Calculated properties

Crystal; Symmetry; System; Theory; Remark; Result
TiW; Cmmm; -; GGA-PBEsol; -; "density of states N(E) averaged over approximately EF ± 0.2 eV 1.355 states/eV per atom; Fermi velocity averaged over the Fermi surface 4.166 10⁵ m/s"
SSeTa; P63mc; 2D sheet, 2L; PBE+D3(BJ); -; density of states N(E) averaged over approximately EF ± 0.2 eV 0.775 states/eV per atom
MgO2Pt(11-20) surface; R-3m; 7.4 Å thick; GGA-PBE; -; density of states N(E) averaged over approximately EF ± 0.2 eV 0.917 states/eV per atom
CdNiTe4Ti; R3m; 2D sheet, 1 monolayer; LDA; -; density of states N(E) averaged over approximately EF ± 0.2 eV 0.760 states/eV per atom
Co2CuNi2; R-3m; -; r2SCAN+rVV10; -; "density of states N(E) averaged over approximately EF ± 0.2 eV 0.895 states/eV per atom; spin polarisation near the Fermi level -70.11 %; largest local magnetic moment (spin contribution) 1.949 Bohr magnetons"
NiSb2Sn; R3m; -; GGA-PBEsol; -; "density of states N(E) averaged over approximately EF ± 0.2 eV 0.627 states/eV per atom; Fermi velocity averaged over the Fermi surface 5.657 10⁵ m/s"
GdP2Pd2(100) surface; I4/mmm; 4.1 Å thick; GGA-PBE; doubtful; "density of states N(E) averaged over approximately EF ± 0.2 eV 0.555 states/eV per atom; spin polarisation near the Fermi level -29.73 %"
Al3Cu(010) surface; C2/m; 8.3 Å thick; GGA-PBE; doubtful; density of states N(E) averaged over approximately EF ± 0.2 eV 0.349 states/eV per atom
NbWMo; Fmm2; (010) surface, 4.6 Å film; GGA-PBEsol; -; density of states N(E) averaged over approximately EF ± 0.2 eV 1.085 states/eV per atom
TiSi; Cmmm; (010) surface, 6.2 Å film; GGA-PBEsol; -; density of states N(E) averaged over approximately EF ± 0.2 eV 0.751 states/eV per atom
B27 BFe(001) surface; -; 9.9 Å thick; PW91; -; "density of states N(E) averaged over approximately EF ± 0.2 eV 0.659 states/eV per atom; spin polarisation near the Fermi level -46.49 %; largest local magnetic moment (spin contribution) 2.214 Bohr magnetons"
CuRuTiW(110) surface; P4mm; 8.8 Å thick; r²SCAN; -; density of states N(E) averaged over approximately EF ± 0.2 eV 0.816 states/eV per atom
Hf3Se5Te; Cm; sheet, 2 layers; PBE+D3(BJ); doubtful; density of states N(E) averaged over approximately EF ± 0.2 eV 0.091 states/eV per atom
AuCuSb2; P-3m1; -; LDA; -; "density of states N(E) averaged over approximately EF ± 0.2 eV 0.421 states/eV per atom; Fermi velocity averaged over the Fermi surface 8.146 10⁵ m/s"
CaGa3Si(100) surface; I4mm; 6.8 Å thick; GGA-PBE; -; density of states N(E) averaged over approximately EF ± 0.2 eV 0.345 states/eV per atom
L12 Pt3Sc(111) surface; -; 9.2 Å thick; rev-vdW-DF2; -; density of states N(E) averaged over approximately EF ± 0.2 eV 0.975 states/eV per atom
Co2Si2Zr(100) surface; I4/mmm; 3.7 Å thick; r²SCAN; -; density of states N(E) averaged over approximately EF ± 0.2 eV 0.770 states/eV per atom
AlIn2NSb2(100) surface; I-4m2; 6.2 Å thick; GGA-PBEsol; -; density of states N(E) averaged over approximately EF ± 0.2 eV 0.196 states/eV per atom
MnS2(001) surface; Pa-3; 11.0 Å thick; GGA-PBE; -; "density of states N(E) averaged over approximately EF ± 0.2 eV 0.473 states/eV per atom; spin polarisation near the Fermi level -91.05 %; largest local magnetic moment (spin contribution) 2.969 Bohr magnetons"
Pt2Mo-type Ni2V(010) surface; Immm; 3.5 Å thick; GGA-PBEsol; -; density of states N(E) averaged over approximately EF ± 0.2 eV 2.193 states/eV per atom
ordered CuIn0.5Al1.5; Fmm2; -; GGA-PBEsol; -; density of states N(E) averaged over approximately EF ± 0.2 eV 0.349 states/eV per atom
NiPtSi2; Pmn21; -; GGA-PBE; -; density of states N(E) averaged over approximately EF ± 0.2 eV 0.293 states/eV per atom
Co2Pd(100) surface; Immm; 3.9 Å thick; vdW-DF; -; "density of states N(E) averaged over approximately EF ± 0.2 eV 1.200 states/eV per atom; spin polarisation near the Fermi level -72.57 %; largest local magnetic moment (spin contribution) 1.976 Bohr magnetons"
Au3Pd; -; slab model of the (111) surface, about 9 Å thick, with cadmium in place of the outermost gold; LDA (VWN); doubtful; density of states N(E) averaged over approximately EF ± 0.2 eV 0.401 states/eV per atom
Mn2NiPt(110) surface; Pmmm; 6.2 Å thick; LDA; doubtful; density of states N(E) averaged over approximately EF ± 0.2 eV 1.588 states/eV per atom
L1₁-ordered CuPt(11-20) surface; -; 8.1 Å thick; GGA-PBEsol; -; density of states N(E) averaged over approximately EF ± 0.2 eV 0.825 states/eV per atom
TiPtSi2; Pmn21; (010) surface, 16.4 Å film; GGA-PBE; -; density of states N(E) averaged over approximately EF ± 0.2 eV 0.499 states/eV per atom
SiTe6Ti2(010) surface; C2/m; 5.4 Å thick; GGA-PBE; -; density of states N(E) averaged over approximately EF ± 0.2 eV 0.895 states/eV per atom
Si5C3; Cm; -; PBE+D3(BJ); -; density of states N(E) averaged over approximately EF ± 0.2 eV 0.120 states/eV per atom
MoReS4; C2/m; 2D sheet, 2L; LDA; -; density of states N(E) averaged over approximately EF ± 0.2 eV 0.423 states/eV per atom
γ-CuTi; -; -; GGA-PBE; -; "density of states N(E) averaged over approximately EF ± 0.2 eV 0.614 states/eV per atom; Fermi velocity averaged over the Fermi surface 3.646 10⁵ m/s"
Ag3In(10-10) surface; P-3m1; 10.4 Å thick; GGA-PBEsol; -; density of states N(E) averaged over approximately EF ± 0.2 eV 0.302 states/eV per atom